Calculated properties

Cu (copper) (Fm$\bar{3}$m), ordered substitutional alloy with S occupying 1/16 of the Cu sites, neutral Cu$_{15}$S cell of space group Im-3m, uniaxial tension along [110], other stress components relaxed by DFT (r2SCAN) -> Cu-S bond length (most elongated bond of this type) under a tensile strain of 0% 2.578 Å, Cu-S bond length (most elongated bond of this type) under a tensile strain of 1% 2.612 Å, Cu-S bond length (most elongated bond of this type) under a tensile strain of 2.5% 2.664 Å, Cu-S bond length (most elongated bond of this type) under a tensile strain of 5% 2.748 Å, Cu-S bond length (most elongated bond of this type) under a tensile strain of 6.2% 2.787 Å, Cu-S bond length (most elongated bond of this type) under a tensile strain of 7.5% 2.824 Å